Within hybrid DFT (HSE06), molybdenum mononitride (MoN) (P6_3/mmc, no. 194) is found to have a lowest q = 0 optical phonon frequency ν_opt (minus sign if imaginary) of 124.5 cm^-1.
Within HISS, InAgSc2 (Fm-3m, no. 225) is found to have a lowest q = 0 optical phonon frequency ν_opt (minus sign if imaginary) of 78.23 cm^-1.
Pt3Fe2Mn (P2/m, no. 10) (cell parameters taken from MnFe2Ni3) was studied in PET-OMat-S (machine-learned potential), where its lowest q = 0 optical phonon frequency ν_opt (minus sign if imaginary) equals 105.6 cm^-1.
Within DFT (r2SCAN), SnInNaF6 (P312, no. 149) (-0.5% biaxial strain parallel to (0001)) is found to have a lowest q = 0 optical phonon frequency ν_opt (minus sign if imaginary) of 47.92 cm^-1.
CdSbP (C2, no. 5) (+1% axial strain in the [100] direction) was studied in B3LYP, where its lowest q = 0 optical phonon frequency ν_opt (minus sign if imaginary) equals 47.77 cm^-1.
MoW4Nb (C2/m, no. 12) (-1.5% axial strain in the [010] direction) was studied in DFT (r2SCAN), where its lowest q = 0 optical phonon frequency ν_opt (minus sign if imaginary) equals 145.0 cm^-1.
Ga3N2As (P3m1, no. 156) (+2% biaxial strain parallel to (10-10)) was studied in DFT (r2SCAN), where its lowest q = 0 optical phonon frequency ν_opt (minus sign if imaginary) equals 48.03 cm^-1.
Within PET-OMat-S (machine-learned potential), Al2Mg6Ba (P4/mmm, no. 123) is found to have a lowest q = 0 optical phonon frequency ν_opt (minus sign if imaginary) of 95.53 cm^-1.
CuAuPd2 (P4/mmm, no. 123) was studied in EAM (force field), where its lowest q = 0 optical phonon frequency ν_opt (minus sign if imaginary) equals 109.2 cm^-1.
rock-salt ZrC (Fm-3m) (+2% uniaxial strain along [111], other dimensions held) was studied in SG4, where its lowest q = 0 optical phonon frequency ν_opt (minus sign if imaginary) equals 424.4 cm^-1.
Within DFT-LDA, In2AuZr (P4/mmm, no. 123) is found to have a lowest q = 0 optical phonon frequency ν_opt (minus sign if imaginary) of 64.09 cm^-1.
Within DFT-LDA, CdYCsCl6 (P312, no. 149) is found to have a lowest q = 0 optical phonon frequency ν_opt (minus sign if imaginary) of 24.41 cm^-1.